Experiment gives Bi2Ge2Te5 (P-3m1) a density of 7.28 g/cm³ (trigonal, 87 K, from X-ray cell). trigonal Bi2Ge2Te5 was studied in r2SCAN+rVV10, where its shear modulus equals 24.4 GPa, its E-modulus equals 59.4 GPa, its ν equals 0.22, its mass density equals 7.14 g/cm3, its B equals 33.9 GPa and its universal elastic anisotropy (A_U) equals 1.2.
C10H10N2O2S [No. 9] was studied in r2SCAN+rVV10, where its shear modulus equals 3.3 GPa, its E-modulus equals 9.0 GPa, its ν equals 0.37, its mass density equals 1.48 g/cm3, its B equals 10.9 GPa and its universal elastic anisotropy (A_U) equals 5.6.